Simulation summary

formula; symmetry; theory; remark; result
Pb4ZnS3Se2; R3m; MACE-MPA-0 (machine-learned potential); -; formation energy per atom -0.50 eV per atom
Fr4Br3I; Cmmm; DFT (PBEsol); without LO-TO splitting; ω_max(Γ) 77 cm⁻¹